Computed values

## diamond cubic Si (Fd-3m), interstitial Ti, charge +1, spin 3/2, about Td symmetry, nucleus: Si with 4 Si at 2.35 to 2.36 Å, 4.53 Å from the atom with the most spin, mean of 12 alike
r2SCAN on HSE06 geometries results
net spin on the atom (in its Voronoi cell): 0.007 electrons

## gas-phase ligand exchange Ir(MeCp)(chd) + AlCl3 → Ir(chd)Cl + Al(MeCp)Cl2, chd: 1,3-cyclohexadiene
ωB97M-V//ωB97X-D3(BJ) results
remark: not checked against measurements
transition-state enthalpy at 298 K (relative to the separated reactants, singlet path, step 1 of 2): 15.5 kJ/mol

## zircon-type HfO4Si, pair made of H in an interstitial position and a substitutional B impurity at the Si site, charge 0, C1 symmetry, local vibrational mode: the 2nd highest of 4
HSE06 at r2SCAN's lattice results
remark: its lab check passed, but had no case like this
harmonic wavenumber: 1241 cm-1

## tetragonal P42/nmc Hf0.5Zr0.5O2 with Nb substituting 6.25% of the cation sites and N substituting 3.12% of the anion sites, no applied stress, one SQS realization with cell contents Hf15Zr15Nb2O62N2
r2SCAN+rVV10 results
remark: this method missed its lab check; functionals disagree widely
mean static permittivity (at fixed strain): 59.2
lowest principal static permittivity (at fixed strain): 18.3
middle principal static permittivity (at fixed strain): 70.0
highest principal static permittivity (at fixed strain): 89.4

## perovskite phase of AgNbO3, P21/c, cell relaxed at zero pressure
r2SCAN+rVV10 results
remark: not checked against measurements
share of Ag in the valence band edge: 0.63
share of O in the valence band edge: 0.36
share of Nb in the conduction band edge: 0.91
share of O in the conduction band edge: 0.09

## gaseous Co(C2H4)2, name: bis(ethylene)cobalt
binary-encounter-Bethe (BEB) theory on Hartree-Fock orbitals with an ωB97M-V threshold results
remark: not checked against measurements; its ionization threshold is unsure; Hartree-Fock's electronic state may differ from DFT's; spin-contaminated
total electron-impact ionization cross section at 8 eV: 0.668 Å²
total electron-impact ionization cross section at 10 eV: 1.36 Å²
total electron-impact ionization cross section at 12 eV: 2.10 Å²
total electron-impact ionization cross section at 15 eV: 3.43 Å²
total electron-impact ionization cross section at 20 eV: 6.08 Å²
total electron-impact ionization cross section at 30 eV: 10.1 Å²

## isolated neutral Ge–Ge atom pair, lowest-energy electronic solution found, head-on encounter, energy as E_CM
scalar-relativistic Hartree-Fock results
remark: not checked against measurements
distance of closest approach (at 1 eV): 1.863 Å
distance of closest approach (at 3 eV): 1.760 Å
distance of closest approach (at 10 eV): 1.534 Å
distance of closest approach (at 30 eV): 1.280 Å
distance of closest approach (at 100 eV): 1.010 Å
distance of closest approach (at 300 eV): 0.800 Å

## the aqueous half-reaction [MoF(OH)3(H2O)2] + H⁺ + e⁻ ⇌ [MoF(OH)2(H2O)3]
PBE0-D3(BJ)/SMD//B3LYP-D4 with 12 explicit outer waters results
remark: the method's mean absolute error on like measurements is 0.19 V
standard reduction potential vs SHE: 0.00 V